At the HISS level, the S_O defect in m-ZrO2 (3-fold Zr-coordinated O site, mean distance 2.09 Å, total magnetic moment 0 μB for q = 0 and 1 μB for q = -1) shows a configuration coordinate displacement ΔQ for the 0/-1 transition of 1.75 amu^½ Å and a largest single-atom relaxation between charge states 0 and -1 of 0.18 Å.